Compound, Symmetry, Case, measured, Method, Remark, Theoretical band gap E_g [eV]
CuHgTlTe3, Cm, on the lattice of CuHgInTe3, -, B3PW91, "doubtful: the k-mesh, or the interpolation on it, may be too coarse", 0.20
WZ gallium monoarsenide, -, "+3% biaxial strain in (11-20), no Poisson relaxation", "unstrained GaAs (phase not stated): band gap 1.4 eV (n+ layer, rounded value)", hybrid DFT (HSE06), -, 0.64